DFT results

crystal & case & method & remark & log10 of the upper limit to the high-pressure-limit rate constant (s⁻¹) at 200 °C & log10 of the upper limit to the high-pressure-limit rate constant (s⁻¹) at 300 °C & log10 of the upper limit to the high-pressure-limit rate constant (s⁻¹) at 400 °C \\
\hline
gas-phase reaction MoO(NEt2)4 → MoO(NEt2)3 + NEt2 & - & a collision-limit estimate on ωB97M(2)//PBE0-D3(BJ) & not checked against measurements & 3.6 & 6.8 & 9.1 \\
gas-phase reaction HfEtCl3 → HfEtCl2 + Cl & - & a collision-limit estimate on PBE0-D3(BJ) & not checked against measurements & -40.1 & -30.1 & -23.1 \\
the gas-phase reaction Si(OMe)3(Me-amd) → Si(OMe)2(Me-amd) + OMe & Me-amd: N,N'-dimethylacetamidinato & a collision-limit estimate on ωB97M-V//PBE0-D3(BJ) & not checked against measurements & -31.0 & -22.2 & -16.0 \\
gas-phase reaction WCl5(NHtBu) → WCl5 + NHtBu & - & a collision-limit estimate on r2SCAN-D4//PBE0-D3(BJ) & not checked against measurements; spin-orbit coupling is treated only roughly & -3.7 & 0.4 & 3.2 \\
gas-phase reaction InCl3(NH3) → InCl3 + NH3 & - & a collision-limit estimate on ωB97M(2)//PBE0-D3(BJ) & not checked against measurements & 3.5 & 5.9 & 7.5 \\
gas-phase reaction SnH3F → SnH2F + H & - & a collision-limit estimate on r2SCAN-D4//PBE0-D3(BJ) & not checked against measurements & -16.1 & -10.3 & -6.2 \\
gas-phase reaction Hf(NEtMe)4 → Hf(NEtMe)3 + NEtMe & - & a collision-limit estimate on PBE0-D3(BJ) & not checked against measurements & -20.9 & -13.7 & -8.6 \\
gas-phase reaction IrI3 → IrI2 + I & - & a collision-limit estimate on ωB97M(2)//PBE0-D3(BJ) & not checked against measurements; a ground state's spin is unsure; spin-orbit coupling is treated only roughly & -4.5 & -1.1 & 1.3 \\
gas-phase reaction VCl3(OtBu) → VCl3 + OtBu & - & a collision-limit estimate on r2SCAN-D4//PBE0-D3(BJ) & not checked against measurements & -19.5 & -12.7 & -8.0 \\
gas-phase reaction [ScCl3]2 → 2 ScCl3 & - & a collision-limit estimate on ωB97M-V//PBE0-D3(BJ) & not checked against measurements & -3.2 & 0.6 & 3.3 \\
gas-phase reaction BMe2(OCH2CF3) → BMe2 + OCH2CF3 & - & a collision-limit estimate on PBE0-D3(BJ) & not checked against measurements & -40.5 & -29.9 & -22.4 \\
gas-phase reaction Cu(acnac)2 → Cu(acnac) + acnac & acnac: 4-methylamino-3-penten-2-onato & a collision-limit estimate on ωB97M(2)//PBE0-D3(BJ) & not checked against measurements & -7.3 & -2.4 & 1.0 \\
gas-phase reaction GeCl2(OMe2) → GeCl2 + Me2O & - & a collision-limit estimate on PBE0-D3(BJ) & not checked against measurements & 10.8 & 11.9 & 12.7 \\
gas-phase reaction Rh(hfac)(C2H4)2 → Rh(hfac)(C2H4) + C2H4 & hfac: hexafluoroacetylacetonato & a collision-limit estimate on ωB97M(2)//PBE0-D3(BJ) & not checked against measurements & -1.8 & 1.8 & 4.4 \\
the gas-phase reaction PtCl4 → PtCl3 + Cl & - & a collision-limit estimate on ωB97M-V//PBE0-D3(BJ) & not checked against measurements; the functionals disagree widely & -0.8 & 2.3 & 4.5 \\
gas-phase reaction GaH2Ph → GaH2 + Ph & - & a collision-limit estimate on PBE0-D3(BJ) & not checked against measurements & -20.4 & -13.7 & -9.0 \\